With PET-MAD-S 1.6 (machine-learned potential), we obtain for monoclinic AuGaSTe (Cc) a Voigt–Reuss–Hill shear modulus of 12.40 GPa, an isotropic Young's modulus in the Voigt–Reuss–Hill (VRH) scheme of 31.81 GPa, a VRH Poisson's ratio of 0.282, a longitudinal sound speed in the polycrystalline material of 2.458 km s⁻¹, a transverse sound velocity vt of the polycrystalline aggregate of 1.353 km s⁻¹ and a Debye temperature (elastic) of 151.3 K.

Calculations on NbCuAl (Imma) with MACE-MPA-0 (machine-learned potential) yield a Voigt–Reuss–Hill shear modulus of 79.62 GPa, an isotropic Young's modulus in the Voigt–Reuss–Hill (VRH) scheme of 199.9 GPa, a VRH Poisson's ratio of 0.255, a longitudinal sound speed in the polycrystalline material of 5.927 km s⁻¹, a transverse sound velocity vt of the polycrystalline aggregate of 3.397 km s⁻¹ and a Debye temperature (elastic) of 458.5 K.

As measured, NaCl (Fm-3m) has a shear modulus of 14.8 GPa (treated as isotropic solid), a Young's modulus of 40 GPa (rock salt), a C11 of 48.7 GPa (halite, single crystal), a C12 of 12.4 GPa (rock-salt, single crystal, 298 K) and a C44 of 12.87 GPa (cubic, single crystal, 298 K). With DFT-PBEsol, we obtain for sodium chloride (NaCl) a Voigt–Reuss–Hill shear modulus of 15.46 GPa, an isotropic Young's modulus in the Voigt–Reuss–Hill (VRH) scheme of 38.91 GPa, a single-crystal elastic constant C11 of 56.87 GPa, a single-crystal elastic constant C12 of 11.85 GPa and a single-crystal elastic constant C44 of 11.97 GPa.

With DFT-r2SCAN, we obtain for rhombohedral KGdTe2 (R-3m) a Voigt–Reuss–Hill shear modulus of 18.55 GPa, an isotropic Young's modulus in the Voigt–Reuss–Hill (VRH) scheme of 45.97 GPa, a single-crystal elastic constant C11 of 59.10 GPa, a single-crystal elastic constant C12 of 15.69 GPa, a single-crystal elastic constant C13 of 17.72 GPa and a single-crystal elastic constant C33 of 45.26 GPa.

With DFT-PBEsol, we obtain for MnAl2PbO6 (R3) (remark: not the ground state) a Voigt–Reuss–Hill shear modulus of 83.30 GPa, an isotropic Young's modulus in the Voigt–Reuss–Hill (VRH) scheme of 216.0 GPa, a single-crystal elastic constant C11 of 333.7 GPa, a single-crystal elastic constant C12 of 131.7 GPa, a single-crystal elastic constant C13 of 96.97 GPa and a single-crystal elastic constant C33 of 282.9 GPa.

Calculations on hexagonal Co5Cu (P-6m2) with EAM (force field) yield a Voigt–Reuss–Hill shear modulus of 64.89 GPa, an isotropic Young's modulus in the Voigt–Reuss–Hill (VRH) scheme of 172.9 GPa, a single-crystal elastic constant C11 of 255.6 GPa, a single-crystal elastic constant C12 of 145.8 GPa, a single-crystal elastic constant C13 of 104.8 GPa and a single-crystal elastic constant C33 of 324.7 GPa.

Calculations on monoclinic BaTa2S6 (C2/m) with PET-OMat-S (machine-learned potential) yield a Voigt–Reuss–Hill shear modulus of 15.94 GPa, an isotropic Young's modulus in the Voigt–Reuss–Hill (VRH) scheme of 42.59 GPa, a VRH Poisson's ratio of 0.336, a longitudinal sound speed in the polycrystalline material of 3.735 km s⁻¹, a transverse sound velocity vt of the polycrystalline aggregate of 1.857 km s⁻¹ and a Debye temperature (elastic) of 205.3 K.

With PET-OMat-S (machine-learned potential), we obtain for monoclinic Y3In4Al2 (C2/m) a Voigt–Reuss–Hill shear modulus of 36.11 GPa, an isotropic Young's modulus in the Voigt–Reuss–Hill (VRH) scheme of 90.90 GPa, a VRH Poisson's ratio of 0.259, a longitudinal sound speed in the polycrystalline material of 4.297 km s⁻¹, a transverse sound velocity vt of the polycrystalline aggregate of 2.452 km s⁻¹ and a Debye temperature (elastic) of 281.4 K.

Calculations on trigonal SrTaSbO6 (P312) with MACE-MPA-0 (machine-learned potential) yield a Voigt–Reuss–Hill shear modulus of 41.18 GPa, an isotropic Young's modulus in the Voigt–Reuss–Hill (VRH) scheme of 105.8 GPa, a single-crystal elastic constant C11 of 206.6 GPa, a single-crystal elastic constant C12 of 92.54 GPa, a single-crystal elastic constant C13 of 38.99 GPa and a single-crystal elastic constant C33 of 83.39 GPa.

Calculations on tetragonal Sb2InSn (P4/mmm) with DFT-HSE06 yield a Voigt–Reuss–Hill shear modulus of 22.53 GPa, an isotropic Young's modulus in the Voigt–Reuss–Hill (VRH) scheme of 59.71 GPa, a single-crystal elastic constant C11 of 86.83 GPa, a single-crystal elastic constant C12 of 61.17 GPa, a single-crystal elastic constant C13 of 28.84 GPa and a single-crystal elastic constant C33 of 102.2 GPa.

Calculations on monoclinic GaBiS2 (C2/c) with MACE-MPA-0 (machine-learned potential) (remark: doubtful: this method may have relaxed the cell to another structure than the given one) yield a Voigt–Reuss–Hill shear modulus of 22.16 GPa and an isotropic Young's modulus in the Voigt–Reuss–Hill (VRH) scheme of 60.38 GPa.

Calculations on orthorhombic Ag2HgSiS2Se2 (Fmm2) with DFT (LDA) yield a Voigt–Reuss–Hill shear modulus of 17.50 GPa, an isotropic Young's modulus in the Voigt–Reuss–Hill (VRH) scheme of 48.45 GPa, a VRH Poisson's ratio of 0.385, a longitudinal sound speed in the polycrystalline material of 3.898 km s⁻¹, a transverse sound velocity vt of the polycrystalline aggregate of 1.689 km s⁻¹ and a Debye temperature (elastic) of 201.0 K.